DFT results

With r²SCAN+D3(BJ), we obtain for TaTi2Se4Te2 [P3m1, no. 156] (biaxially strained by +2% in the (0001) plane) an energy relative to the unstrained cell of 8.745 meV/atom and a mean in-plane stress, positive in tension of 2.819 GPa.
With MACE-MPA-0 (machine-learned potential), we obtain for Au3In2 [P-3m1] (+0.8% biaxial strain in the (10-10) plane) an energy relative to the unstrained cell of 0.109 meV/atom and a mean in-plane stress, positive in tension of 0.115 GPa.
With PET-OMat-S (machine-learned potential), we obtain for Pb4SnSe2Te3 [Imm2, no. 44] ((010) biaxial strain, ε∥ = +4.5%, ε⊥ = 0) an energy relative to the unstrained cell of 25.07 meV/atom and a mean in-plane stress, positive in tension of 2.268 GPa.
Calculations on Cs2Sr2PAs [P4mm, no. 99] ((001) biaxial strain, ε∥ = -2.25%, ε⊥ = 0) with DFT-PBEsol yield an energy relative to the unstrained cell of 5.893 meV/atom and a mean in-plane stress, positive in tension of -1.088 GPa.
With DFT-r2SCAN, we obtain for Ru2BiO6 [P-31m, no. 162] (biaxially strained by +2% in the (0001) plane) an energy relative to the unstrained cell of 6.983 meV/atom and a mean in-plane stress, positive in tension of 4.707 GPa.
With PET-MAD-S 1.6+D3(BJ) (machine-learned potential), we obtain for wurtzite ZnSe [P63mc] (-2.25% uniaxial strain along [1-100]) an energy relative to the unstrained cell of 2.788 meV/atom and a uniaxial stress, positive in tension of -1.775 GPa.
With MACE-MPA-0 (machine-learned potential), we obtain for Mo2In2C [P63/mmc, no. 194] (biaxially strained by +2% in the (0001) plane) an energy relative to the unstrained cell of 8.864 meV/atom and a mean in-plane stress, positive in tension of 4.140 GPa.
Calculations on Ag2Al [Cmmm, no. 65] (-1% axial strain in the [010] direction) with EAM (force field) (remark: doubtful: it relaxed to a cell whose proportions differ from the given one's by over 8%) yield an energy relative to the unstrained cell of 0.291 meV/atom and a uniaxial stress, positive in tension of -0.557 GPa.
Calculations on CaK2Se2 [P-3m1] (+1.6% biaxial strain in the (10-10) plane, other dimensions held) with DFT (LDA) yield an energy relative to the unstrained cell of 2.850 meV/atom and a mean in-plane stress, positive in tension of 0.936 GPa.
Calculations on Ta3Zr2Fe2 [C2/m] (+1.2% biaxial strain in the (001) plane) with PET-OMAD-S (machine-learned potential) yield an energy relative to the unstrained cell of 2.579 meV/atom and a mean in-plane stress, positive in tension of 1.994 GPa.
Calculations on rock-salt SnTe (-2.4% axial strain in the [001] direction) with AM05 yield an energy relative to the unstrained cell of 7.990 meV/atom and a uniaxial stress, positive in tension of -3.543 GPa.
With DFT-PBEsol, we obtain for FeCo7 [Fm-3m, no. 225] (biaxially strained by +2% in the (001) plane) an energy relative to the unstrained cell of 6.577 meV/atom and a mean in-plane stress, positive in tension of 4.751 GPa.
Calculations on keatite (SiO2) (-1.5% axial strain in the [110] direction) with Vashishta (force field) yield an energy relative to the unstrained cell of 0.454 meV/atom and a uniaxial stress, positive in tension of -0.688 GPa.
Calculations on Fe3Sn [P63/mmc] (+1% uniaxial strain along [1-100]) with PET-OMat-S (machine-learned potential) yield an energy relative to the unstrained cell of 0.677 meV/atom and a uniaxial stress, positive in tension of 1.601 GPa.
Calculations on wurtzite-stannite Ag2HgSnSe4 (+2% strain along [001], no Poisson relaxation) with DFT-PBEsol yield an energy relative to the unstrained cell of 2.834 meV/atom and a uniaxial stress, positive in tension of 1.683 GPa.
With EAM (force field), we obtain for Ti2PdNi3Al2 [P3m1, no. 156] (-2% axial strain in the [1-100] direction) an energy relative to the unstrained cell of 0.910 meV/atom and a uniaxial stress, positive in tension of -0.993 GPa.
With SevenNet-l3i5 (machine-learned potential), we obtain for Fe2Pd2Ni5 [C2/m, no. 12] (biaxially strained by +3% in the (010) plane) an energy relative to the unstrained cell of 9.739 meV/atom and a mean in-plane stress, positive in tension of 3.889 GPa.
Calculations on B2 PdAl (-1% axial strain in the [111] direction) with MACE-MPA-0 (machine-learned potential) yield an energy relative to the unstrained cell of 0.923 meV/atom and a uniaxial stress, positive in tension of -2.090 GPa.
With PET-OMat-S (machine-learned potential), we obtain for TaCo2 [Fd-3m, no. 227] (biaxially strained by +0.75% in the (001) plane) an energy relative to the unstrained cell of 1.579 meV/atom and a mean in-plane stress, positive in tension of 2.624 GPa.
Calculations on Sr2Sc2O5 [P4/mmm, no. 123] (biaxially strained by -2.25% in the (100) plane) with DFT-r2SCAN yield an energy relative to the unstrained cell of 5.591 meV/atom and a mean in-plane stress, positive in tension of -3.145 GPa.
Calculations on alpha-PbO2 [Pbcn, no. 60] (+0.8% axial strain in the [001] direction) with optPBE-vdW yield an energy relative to the unstrained cell of 0.189 meV/atom and a uniaxial stress, positive in tension of 0.844 GPa.
Calculations on Fe3AlInSi3 [P-1] (+1% biaxial strain in the (001) plane) with DFT-r2SCAN yield an energy relative to the unstrained cell of 2.654 meV/atom and a mean in-plane stress, positive in tension of 3.336 GPa.
With Stillinger-Weber (force field), we obtain for Cd2Zn4STe2Se3 [Cm] (-2% biaxial strain in the (001) plane) an energy relative to the unstrained cell of 8.902 meV/atom and a mean in-plane stress, positive in tension of -2.846 GPa.
Calculations on Ti3Pt3Ge2Si [Imm2, no. 44] (biaxially strained by -0.8% in the (001) plane) with MACE-MPA-0 (machine-learned potential) yield an energy relative to the unstrained cell of 1.413 meV/atom and a mean in-plane stress, positive in tension of -1.603 GPa.
Calculations on LaY2ScP4 [Imma, no. 74] ((001) biaxial strain, ε∥ = -2.25%, ε⊥ = 0) with SOGGA11 yield an energy relative to the unstrained cell of 15.93 meV/atom and a mean in-plane stress, positive in tension of -4.783 GPa.
Calculations on Rb2ZnSnTe4 [I-42m, no. 121] (-1.5% axial strain in the [001] direction) with SevenNet-l3i5 (machine-learned potential) yield an energy relative to the unstrained cell of 0.946 meV/atom and a uniaxial stress, positive in tension of -0.542 GPa.
With r²SCAN+D3(BJ), we obtain for SnPt2S4Se2 [P3m1, no. 156] (biaxially strained by +1.5% in the (0001) plane) an energy relative to the unstrained cell of 5.392 meV/atom and a mean in-plane stress, positive in tension of 2.722 GPa.
With MACE-MPA-0 (machine-learned potential), we obtain for KAuPSe3 [C2/m, no. 12] (+1.2% axial strain in the [100] direction) an energy relative to the unstrained cell of 0.230 meV/atom and a uniaxial stress, positive in tension of 0.210 GPa.
Calculations on LaY2B6 [R-3m] (+2% biaxial strain in the (0001) plane) with mBEEF (remark: doubtful) yield an energy relative to the unstrained cell of 6.811 meV/atom.
With MACE-MPA-0 (machine-learned potential), we obtain for Ta3Os [Pm-3n, no. 223] (-1.5% axial strain in the [110] direction) an energy relative to the unstrained cell of 2.565 meV/atom and a uniaxial stress, positive in tension of -3.258 GPa.
With rigid-ion Morse (force field), we obtain for LiNbO3-type ZnTiO3 [R3c] (+1.5% shear strain between [0001] and [1-100]) an energy relative to the unstrained cell of 0.674 meV/atom and a shear stress of 1.422 GPa.
Calculations on 27H-SiC (-0.5% axial strain in the [11-20] direction) with DFT-PBEsol yield an energy relative to the unstrained cell of 0.378 meV/atom and a uniaxial stress, positive in tension of -2.351 GPa.